Computed values

At the r2SCAN+rVV10 level, tetragonal LaAsTe (P4/nmm, #129) shows a nearest neighbours (As–As) of 3.00 Å and a nearest neighbours (La–Te) of 3.20 Å.

At the r2SCAN+U+rVV10 level, monoclinic AuFe2CsBr8 (C2/m, #12) shows a nearest neighbours (Fe–Br) of 2.33 Å, a nearest neighbours (Au–Br) of 2.46 Å and a nearest neighbours (Cs–Br) of 3.60 Å.